First-principles data

HSEsol run on lithium nitride (LiN3) in R-3m finished: mean electron effective mass = 1.50 m_e
mBEEF run on monoclinic benzene (C6H6), at 0.5 GPa finished: mean electron effective mass = 1.52 m_e
r2SCAN+D3(BJ) run on C14H12Br4 in P-1, at 1 GPa finished: mean electron effective mass = 0.93 m_e
PBEsol+D3(BJ) run on In2 O1 S5 Si2 in Cm finished: mean electron effective mass = 0.52 m_e
DFT-PBEsol run on hexagonal GeO2, +1.5% uniaxial strain along [1-100], other dimensions held finished: mean electron effective mass = 0.41 m_e
DFT (r2SCAN) run on RbK2Cu3Sb2 in R-3m (remark: doubtful) finished: mean electron effective mass = 0.37 m_e
r2SCAN-L run on ordered Cs0.5K2.5P in P3m1 finished: mean electron effective mass = 0.17 m_e
r2SCAN+D3(BJ) run on H7 N3 O2 Sn2 in P-1 (remark: doubtful) finished: mean electron effective mass = 1.12 m_e
SCAN+rVV10 run on O6 Pb3 Se1 in R-3 finished: mean electron effective mass = 0.50 m_e
DFT (r2SCAN) run on cesium palladium oxide (Cs2PdO2) in Immm finished: mean electron effective mass = 1.25 m_e
HISS run on C3H3N7S3 in P-1, at 4.5 GPa (remark: doubtful) finished: mean electron effective mass = 0.81 m_e
r2SCAN+rVV10 run on C5 Fe1 Se5 in C2/c, -1% biaxial strain in the (100) plane finished: mean electron effective mass = 3.15 m_e
DFT-PBEsol run on ordered Cd0.6Hg0.4S in Imm2, +1.5% biaxial strain in the (001) plane, other dimensions held (remark: doubtful: the gap is so narrow that the bands may be inverted) finished: mean electron effective mass = 0.04 m_e
optPBE-vdW run on lanthanum vanadium selenide (LaVSe4) in I4_1/a finished: mean electron effective mass = 1.67 m_e
DFT-PBEsol run on Ba2 I1 K1 O6 in R-3, +0.8% uniaxial strain along [11-20] finished: mean electron effective mass = 0.61 m_e
r2SCAN+rVV10 run on Br6 Ge1 Mn2 in P-31m (remark: doubtful) finished: mean electron effective mass = 2.96 m_e